Calculated properties

When Cs3P2Br4Cl5 (P1, triclinic) is calculated with SevenNet-0 (machine-learned potential), the mean atomic volume is 36.8 Å³/atom.
When As-site Cd (Cd_As) in K2As2SnS6 (P-3, trigonal) (1-in-6 replacement) is calculated with optB88-vdW, the substitution energy E_sub is 1.00 eV.
We ran PET-OMAD-S (machine-learned potential) on CaCu5 (P6/mmm, hexagonal) and found that its E_form is -0.11 eV atom⁻¹.
When Pb substituting for Ti (site 2 of 2) in HfTi3N4 (Cmmm) (16.7% Pb) is calculated with DFT (PBEsol), the DOS near EF (about ±0.4 eV) is 0.498 states/eV per atom.
When the (010) surface of Fe3Co2 (Fmmm, orthorhombic) (5.9 Å thick film) is calculated with DFT (PBEsol), the net spin moment is 2.26 Bohr magnetons per atom.
We ran DFT (LDA) on a two-dimensional (2D) nanosheet of SnGeS4 (I41/a, tetragonal) (thickness of 2 layers) and found that its cleaving energy is 0.23 J m-2.
When Si-site Ga (Ga_Si) (site 2 of 2) in kyanite (Al2SiO5) (P-1, triclinic) (1-in-4 replacement) is calculated with DFT (PBEsol), the total spin magnetic moment of the cell is 1 Bohr magnetons and the maximum site-projected spin moment is 0.231 Bohr magnetons.
When the (100) surface of Mg2Cd2HgTeSe4 (C2, monoclinic) (19.4 Å thick film) is calculated with optB88-vdW (remark: doubtful: the cells may differ in a second way, such as a distortion that only some of them made, so their differences needn't come from the stated change), the valence band maximum below the vacuum level is 5.67 eV.
When ScAlN2 (C2/m) is calculated with DFT (PBE), the shortest interatomic distance d_min is 2.051 Å.
We ran DFT (PBE) on the neutral Al vacancy (V_Al) in MoAl2 (P4/mmm, tetragonal) (48-atom simulation cell, +0.75% equibiaxial strain parallel to (001)) and found that its DOS near EF (about ±0.4 eV) is 0.516 states/eV per atom.
We ran DFT (r2SCAN) on the (110) surface of PtNiZn2 (Pmmm, orthorhombic) (6.4 Å thick film) and found that its theoretical band-gap energy is 0.00 eV.
When the neutral Te vacancy (V_Te) (next to 3 Re) in NbRe3S4Te4 (R3m, rhombohedral) (24-atom supercell, elemental reference states) is calculated with DFT (PBE), the energy of formation is 2.59 eV.
We ran MS2 on the (11-20) surface of MnBi (P63/mmc, hexagonal) (8.4 Å thick film) and found that its DOS near EF (about ±0.2 eV) is 0.449 states/eV per atom, its spin polarization around the Fermi energy is -11.70 % and its maximum site-projected spin moment is 3.788 Bohr magnetons.
We ran DFT (PBE) on InAlS3 (R3c, rhombohedral) and found that its orientationally averaged effective hole mass (harmonic average) is 0.688 mₑ.
We ran DFT (PBEsol) on C11b WSi2 and found that its DOS near EF (about ±0.4 eV) is 0.138 states/eV per atom.
We ran DFT (PBE) on the (100) surface of Al3NAs2 (I-4m2, tetragonal) (3.8 Å thick film) and found that its EA is 3.90 eV.
We ran DFT (PBEsol) on SnSi2CGe2 (Imm2, orthorhombic) and found that its DOS near EF (about ±0.2 eV) is 0.242 states/eV per atom.
We ran DFT (PBE) on a neutral F interstitial (F_i) in Ga3AlP4 (P-4m2, tetragonal) (32-atom supercell, elemental reference states) and found that its energy of formation is -1.76 eV.
We ran DFT (PBE) on the (100) surface of Cd2ZnS3 (C2, monoclinic) (12.0 Å thick film) (remark: doubtful: it includes the strain energy of another functional's geometry) and found that its surface energy per unit area is 0.43 J m-2.
We ran HSE06@PBE on the (100) surface of LiC (Immm) (10.9 Å film) and found that its theoretical band-gap energy is 4.64 eV.
When the (001) surface of rock-salt ZrN (6.9 Å thick film) is calculated with DFT (PBE), the work function is 2.21 eV. Measurements on ZrN (Fm-3m) find a work function of 3.9 eV.
When TiMoCN (P3m1, trigonal) is calculated with MACE-MPA-0 (machine-learned potential), the mean atomic volume is 10.2 Å³/atom.
When the (10-10) surface of KBiS2 (R-3m) (4.8 Å film) is calculated with DFT (PBE), the valence band maximum below the vacuum level is 4.08 eV.
We ran DFT (PBE) on the (010) surface of AlH3 (Pnnm) (11.0 Å film) and found that its EA is 3.36 eV.